First-principles data

Heusler TiCo2Al [Fm-3m] by AM05 → magnetic moment per atom 0.17 μB per atom [experimental value: saturation moment per atom 0.175 μB (L2_1)]
Ag9Cu [#123], (110) face, film 8.1 angstroms in thickness by DFT (LDA) → vacuum work function 4.74 eV
CaPt2GeSi [P4/nmm], (100) surface, 6.4 Å film by DFT (r2SCAN) → electronic density of states near the Fermi level (within about 0.2 eV) 0.545 states/eV per atom
InGaSe3 [P21/m], Cd substituting for In, 1 in 8 by HSE06+D3(BJ) → calculated E_gap (HOMO-LUMO) 0.000 eV
Y2IrSi2 [#12], (010) face, film 6.3 angstroms in thickness by HISS → calculated Eg 0.00 eV
Na3N [#221] by PBEsol+D3(BJ) → electronic density of states near the Fermi level (within about 0.4 eV) 0.654 states/eV per atom
Ba2Cu3Se2O2 [I4/mmm], (100) surface, 8.0 Å film by DFT (PBEsol) → mean nearest-neighbour (NN) spacing 2.285 angstrom, film thickness measured between the outermost atomic centers 7.097 angstrom, shortest nearest-neighbor distance 1.932 angstrom
D022 NbPd3, substitutional Ca impurity at the Nb site, substituted fraction x = 1/9 by SOGGA11 → electronic density of states near the Fermi level (within about 0.4 eV) 0.502 states/eV per atom
Pt2AgTe3 [P-3m1], (0001) surface, 5.2 Å film by DFT (PBEsol) → specific surface energy 0.26 J/m^2
ordered Sr0.75Ca0.25S [#65] by PET-OMat-S (machine-learned potential) → incompressibility 50 GPa
chalcopyrite ZnSiP2 by hybrid DFT (HSE06) → calculated widest band gap in the vicinity of the Fermi level 2.003 eV, calculated E_gap (HOMO-LUMO) 2.003 eV [experimental value: band gap 2.13 eV (77 K, pseudodirect or indirect, weak, E perpendicular to c, possibly defect-related, absorption)]
In2Ga2Al3N7 [#160], neutral In vacancy (site 1 of 2), supercell size: 42 atoms by MVS → total spin magnetic moment of the cell 2.938 Bohr magnetons, largest single-site spin moment (m_max) 0.520 Bohr magnetons
CaYCuTe3 [#11], (010) face, film 8.4 angstroms in thickness by DFT (PBEsol) → specific surface energy 0.65 J/m^2
TaNi6Ga [#123], substitutional W impurity at the Ta site, substituted fraction x = 1/4 by DFT (r2SCAN) → substitution energy E_sub 1.33 eV
Fe3PtPdNi3 [#99], substitutional Cu impurity at the Pd site, substituted fraction x = 1/4 by DFT (r2SCAN) → electronic density of states near the Fermi level (within about 0.4 eV) 0.737 states/eV per atom, spin polarization around the Fermi energy -62.02 %, total spin magnetic moment of the cell 47.22 Bohr magnetons, largest single-site spin moment (m_max) 3.213 Bohr magnetons
Zr2N2S [#164] by hybrid DFT (HSE06) → enthalpy of formation -1.90 eV atom⁻¹